Computed values

Compound & Space group & Method & Result \\
\hline
K3(B12H12)I & R-3m & DFT (r2SCAN) & mean energy of the filled iodine 5p states measured from the valence band edge -0.25 eV \\
KYCdCl$_{6}$ & P$\bar{3}$1c, no. 163 & r²SCAN+rVV10 & mean energy of the filled chlorine 3p states measured from the valence band edge -1.03 eV \\
Cs2CeS2Cl2 & I4/mmm & r²SCAN+rVV10 & mean energy of the filled sulfur 3p states measured from the valence band edge -1.65 eV; Cl 3p orbital occupancy per atom 5.6; mean energy of the filled chlorine 3p states measured from the valence band edge -3.08 eV \\
Cs$_{2}$KLuCl$_{6}$ & Fm$\bar{3}$m, no. 225 & r²SCAN+rVV10 & mean energy of the filled lutetium 4f states measured from the valence band edge -2.19 eV; Cl 3p orbital occupancy per atom 5.6; mean energy of the filled chlorine 3p states measured from the valence band edge -0.92 eV \\
Cs$_{3}$PaCl$_{7}$ & Cm, no. 8 & r²SCAN+rVV10 & mean energy of the filled chlorine 3p states measured from the valence band edge -3.73 eV \\
Ac$_{2}$H$_{4}$Te & R$\bar{3}$m, no. 166 & DFT (r2SCAN) & mean energy of the filled tellurium 5s states measured from the valence band edge -9.58 eV; Te 5p orbital occupancy per atom 4.4; mean energy of the filled tellurium 5p states measured from the valence band edge -1.17 eV \\
Ca$_{2}$MnSnCl$_{8}$ & P2/m, no. 10 & r²SCAN+U+rVV10 & mean energy of the filled chlorine 3p states measured from the valence band edge -2.70 eV \\
BiCdInCl$_{6}$ & P$\bar{3}$1c, no. 163 & r²SCAN+rVV10 & mean energy of the filled indium 5s states measured from the valence band edge -1.80 eV; In 5p orbital occupancy per atom 0.7; Cl 3p orbital occupancy per atom 5.5; mean energy of the filled chlorine 3p states measured from the valence band edge -2.85 eV \\
SnIBr & P3m1 & r²SCAN+rVV10 & mean energy of the filled bromine 4p states measured from the valence band edge -2.53 eV \\
CsLiUI$_{6}$ & P$\bar{3}$1c, no. 163 & r²SCAN+U & mean energy of the filled iodine 5p states measured from the valence band edge -1.15 eV \\
BaSb$_{2}$S$_{4}$ & Cc, no. 9 & r²SCAN+rVV10 & mean energy of the filled sulfur 3p states measured from the valence band edge -2.20 eV \\
Cs2HgSiTe4 & I-42m & r²SCAN+rVV10 & mean energy of the filled tellurium 5s states measured from the valence band edge -10.31 eV; Te 5p orbital occupancy per atom 4.7; mean energy of the filled tellurium 5p states measured from the valence band edge -1.56 eV \\